DFT-r2SCAN gives interstitial Fe next to interstitial H in diamond cubic Si (space group Fd-3m) (charge +1, Cs symmetry, local vibrational mode: the highest of 2, mainly a stretch of Si-H) a deuterium isotopic shift Δν in the harmonic approximation (D substituted for the defect H) of -397.4 cm^-1, a harmonic H/D frequency ratio with the defect's H replaced by D of 1.396 and a Δω_harm (²⁸Si→³⁰Si, one Si at 1.64 Å from defect H) of -1.0 cm^-1.
DFT-r2SCAN predicts that a pair made of an interstitial hydrogen atom and phosphorus on the carbon site in 4H-carborundum (4H polytype, charge 0, Cs symmetry, local vibrational mode: the 2nd highest of 3) has a deuterium isotopic shift Δν in the harmonic approximation (D substituted for the defect H) of -383.7 cm^-1 and a harmonic H/D frequency ratio with the defect's H replaced by D of 1.358.
DFT-r2SCAN gives a pair made of an interstitial hydrogen atom and nitrogen on the oxygen site in monoclinic hafnium dioxide (charge +2, at a 3-fold site of O, C1 symmetry, local vibrational mode: the 3rd highest of 3, mainly a stretch of O-N) (remark: its lab check passed, but had no case like this) a deuterium isotopic shift Δν in the harmonic approximation (D substituted for the defect H) of -7.6 cm^-1, a harmonic H/D frequency ratio with the defect's H replaced by D of 1.009, a change in harmonic vibrational frequency on ¹⁵N labelling of the ¹⁴N atom of the defect of -13.9 cm^-1 and a ¹⁶O → ¹⁸O isotope shift of the harmonic frequency for an O atom 1.49 Å from the defect N atom of -17.1 cm^-1.
DFT-r2SCAN predicts that a pair made of an interstitial sodium atom and carbon on the silicon site in α-quartz silicon dioxide (space group P3221) (charge +1, C1 symmetry, local vibrational mode: the 2nd highest of 5, in a phonon gap) (remark: its lab check passed, but had no case like this) has a ¹²C→¹³C isotope shift of the harmonic frequency for the defect's C atom of -14.7 cm^-1.